Computed values

Within PET-OMAD-S (machine-learned potential), Bi incorporated on the Te sublattice in cubic Au3NbTe4 (space group P-43m) (site fraction 1/16) is found to have a substitution energy of 0.8 eV.
Within rev-vdW-DF2, Al incorporated on the Zn sublattice (site 4 of 7) in monoclinic Zn7S4Se3 (space group Cm) (site fraction 1/14) (remark: doubtful: it includes the strain energy of another functional's geometry) is found to have a substitution energy of 0.9 eV.
Mn substituting for Ir (site 1 of 3) in MgSc6Ir5 (space group C2/m) (1 in 10) was studied in PBEsol, where its substitution energy equals 2.5 eV.
Ge substituting for Co in V3Co (space group Pm-3n) (1 in 8) was studied in r²SCAN, where its substitution energy equals -0.5 eV.
Within HSE06+D3(BJ), Sc incorporated on the Hf sublattice in monoclinic HfS3 (space group P2_1/m) (site fraction 1/8) (remark: doubtful: it includes the strain energy of another functional's geometry) is found to have a substitution energy of 1.3 eV.
Within r2SCAN+rVV10, Cl incorporated on the S sublattice in tetragonal TlCuS (space group P4/nmm) (site fraction 1/8) is found to have a substitution energy of 0.0 eV.
Within HSE06, Sb substituting for Ge (site 2 of 2) in BaCaRh2Ge2 (space group P4mm) (1 in 8) is found to have a substitution energy of 0.0 eV.
Within PET-MAD-S 1.6 (machine-learned potential), In incorporated on the Cd sublattice in ilmenite-type CdSnO3 (site fraction 1/8) is found to have a substitution energy of -1.0 eV.
Rh incorporated on the Ta sublattice in wolframite-type GaTaO4 (space group P2/c) (site fraction 1/4) was studied in PBEsol, where its substitution energy equals 8.8 eV.
Within HSE06, Sn substituting for Sb in Sc4SbTe3 (space group Cmmm) (1 in 4) (remark: doubtful: it includes the strain energy of another functional's geometry) is found to have a substitution energy of 0.6 eV.
Within optB88-vdW, Ga incorporated on the In sublattice (12-fold site) in tetragonal CaZnIn5 (space group P4/mmm) (site fraction 1/20) (remark: doubtful: it includes the strain energy of another functional's geometry) is found to have a substitution energy of 0.1 eV.
Within r²SCAN, vanadium incorporated on the Te sublattice in orthorhombic Sc2MnTeO8 (space group Cmmm) (site fraction 1/4) is found to have a substitution energy of -2.5 eV.
Si substituting for As (next to 2 Hf, 4 Pd and 1 Ti) in Hf2TiPd4As4 (space group Pm) (1 in 16) was studied in r²SCAN, where its substitution energy equals 0.5 eV.
Tl incorporated on the In sublattice (11-fold site) in trigonal Pt2In3 (space group P-3m1) (site fraction 1/18) was studied in optB88-vdW (remark: doubtful: it includes the strain energy of another functional's geometry), where its substitution energy equals 0.9 eV.
Within PBEsol, O incorporated on the Cl sublattice (2-fold site) in tetragonal KMnCl3 (space group I4/mcm) (site fraction 1/24) is found to have a substitution energy of 0.3 eV.
Sr incorporated on the La sublattice in rhombohedral La2Ru3Ni (space group R-3m) (site fraction 1/8) was studied in r²SCAN, where its substitution energy equals 1.3 eV.
N incorporated on the O sublattice (site 1 of 4) in monazite-type LaCrO4 (site fraction 1/16) was studied in PBEsol, where its substitution energy equals 2.7 eV.
Sn incorporated on the Se sublattice in α-GeSe (site fraction 1/16) was studied in r2SCAN+rVV10, where its substitution energy equals 2.1 eV.
C incorporated on the N sublattice in rhombohedral Zr3TiN (space group R-3m) (site fraction 1/7) was studied in GAM, where its substitution energy equals 2.2 eV.
Na incorporated on the Al sublattice in monoclinic WAlO4 (space group C2/m) (site fraction 1/6) was studied in MS1 (remark: doubtful: it includes the strain energy of another functional's geometry), where its substitution energy equals 3.5 eV.
Within AM05, Ir substituting for Cu in CuPN2 (space group I-42d) (1 in 10) (remark: doubtful: it includes the strain energy of another functional's geometry) is found to have a substitution energy of 3.7 eV.
Within optB88-vdW, Zr incorporated on the Hf sublattice (14-fold site) in cubic Hf4O (space group Pm-3m) (site fraction 1/32) (remark: doubtful: it includes the strain energy of another functional's geometry) is found to have a substitution energy of -0.1 eV.
Within MACE-MPA-0 (machine-learned potential), Gd incorporated on the Sc sublattice in monoclinic wolframite ScNbO4 (site fraction 1/4) is found to have a substitution energy of 0.0 eV.
Within HSE06, N substituting for O (site 3 of 6) in CuI2O6 (space group P21) (1 in 24) (remark: doubtful: it includes the strain energy of another functional's geometry) is found to have a substitution energy of 4.4 eV.
Co incorporated on the Ni sublattice in trigonal HfNi2As2 (space group P-3m1) (site fraction 1/12) was studied in r²SCAN, where its substitution energy equals 0.6 eV.
Cr incorporated on the Ga sublattice in rhombohedral LaGaO3 (space group R-3c) (site fraction 1/8) was studied in r²SCAN, where its substitution energy equals -1.1 eV.
Within PBEsol, S substituting for As (next to 1 As) in InAlAs2 (space group Amm2) (1 in 18) is found to have a substitution energy of -0.2 eV.
Within PBEsol, P substituting for O (next to 3 Hf and 3 Zr) in Hf3Zr9O4 (space group R32) (1 in 8) is found to have a substitution energy of 3.8 eV.
Within PBEsol, Ir incorporated on the Pt sublattice in rhombohedral Pt2PdSi4 (space group R-3m) (site fraction 1/8) is found to have a substitution energy of 0.0 eV.
Within r²SCAN, Mg incorporated on the Ti sublattice in alpha-TiAu (site fraction 1/16) is found to have a substitution energy of 0.8 eV.
Ti substituting for Zn in zinc-blende ZnS (space group F-43m) (1 in 16) was studied in HSE06 (remark: doubtful: it includes the strain energy of another functional's geometry), where its substitution energy equals -0.4 eV.
Ge substituting for Si (next to 5 Si, 4 Ta and 1 W) in TaWSi4 (space group C2/m) (1 in 24) was studied in TM (remark: doubtful: it includes the strain energy of another functional's geometry), where its substitution energy equals 0.6 eV.